Within r2SCAN+rVV10, hexagonal Ba5Ru2O9I2 [P63mc, No. 186] is found to have a shear elastic modulus of 25 GPa and a tensile modulus of 61 GPa.
monoclinic CuZr2N2Se2 [P2/m, No. 10] was studied in DFT (PBEsol), where its shear elastic modulus equals 42 GPa and its tensile modulus equals 111 GPa.
orthorhombic HoNiGe3 [Cmmm, No. 65] was studied in DFT (r2SCAN), where its shear elastic modulus equals 67 GPa and its tensile modulus equals 168 GPa.
CoSn-type RhPb was studied in r2SCAN+rVV10, where its shear elastic modulus equals 60 GPa and its tensile modulus equals 157 GPa.
tetragonal VCoSn4 [P4/nbm, No. 125] was studied in DFT (r2SCAN), where its shear elastic modulus equals 54 GPa and its tensile modulus equals 135 GPa.
Within DFT (r2SCAN), tetragonal LaSc18Hf5N24 [I4/mmm, No. 139] is found to have a shear elastic modulus of 167 GPa and a tensile modulus of 401 GPa.
Within DFT (r2SCAN), trigonal Nd2SmPa3O12 [P-3m1, No. 164] is found to have a shear elastic modulus of 89 GPa and a tensile modulus of 232 GPa.
Within DFT (r2SCAN), ZrAgHg [Pnma] is found to have a shear elastic modulus of 37 GPa and a tensile modulus of 98 GPa.
monoclinic Zn2AlVN4 [Pc, No. 7] was studied in DFT (r2SCAN), where its shear elastic modulus equals 82 GPa and its tensile modulus equals 213 GPa.
hexagonal Ti2Mo2GeC3 [P63/mmc, No. 194] was studied in DFT (r2SCAN), where its shear elastic modulus equals 132 GPa and its tensile modulus equals 335 GPa.
monoclinic Mg5Tc2N8 [Pm, No. 6] was studied in DFT (r2SCAN), where its shear elastic modulus equals 45 GPa and its tensile modulus equals 118 GPa.
Within r2SCAN+rVV10, tetragonal Li7BiS2 [I4/mmm, No. 139] is found to have a shear elastic modulus of 31 GPa and a tensile modulus of 73 GPa.
triclinic MgSnF4 [P-1, No. 2] was studied in DFT (r2SCAN), where its shear elastic modulus equals 33 GPa and its tensile modulus equals 76 GPa.
Within DFT (r2SCAN), monoclinic La2CoVO6 [P21/c, No. 14] is found to have a shear elastic modulus of 57 GPa and a tensile modulus of 152 GPa.
Mg15Ti16RuO48 [R3] was studied in DFT (r2SCAN), where its shear elastic modulus equals 88 GPa and its tensile modulus equals 226 GPa.
Within r2SCAN+rVV10, hexagonal Y5Ge3 [P63/mcm, No. 193] is found to have a shear elastic modulus of 57 GPa and a tensile modulus of 137 GPa.
Within DFT (r2SCAN), tetragonal NaLa(CN2)2 [I422, No. 97] is found to have a shear elastic modulus of 38 GPa and a tensile modulus of 100 GPa.
monoclinic CsAlSi3As4 [P2, No. 3] was studied in DFT (r2SCAN), where its shear elastic modulus equals 19 GPa and its tensile modulus equals 47 GPa.
Within DFT (r2SCAN), monoclinic KHf2TiN4 [Pm, No. 6] is found to have a shear elastic modulus of 99 GPa and a tensile modulus of 245 GPa.
Within DFT (r2SCAN), triclinic Hf7SnO16 [P1, No. 1] is found to have a shear elastic modulus of 103 GPa and a tensile modulus of 267 GPa.
triclinic Ag10GaAl5F28 [P-1, No. 2] was studied in r2SCAN+rVV10, where its shear elastic modulus equals 17 GPa and its tensile modulus equals 47 GPa.
tetragonal Sc3S4 [I4/mmm, No. 139] was studied in DFT (r2SCAN), where its shear elastic modulus equals 60 GPa and its tensile modulus equals 148 GPa.
Within DFT (r2SCAN), monoclinic CsAsSe2 [P21/c, No. 14] is found to have a shear elastic modulus of 8 GPa and a tensile modulus of 21 GPa.
cubic Co3Ni [Pm-3m, No. 221] was studied in DFT (r2SCAN), where its shear elastic modulus equals 87 GPa and its tensile modulus equals 230 GPa.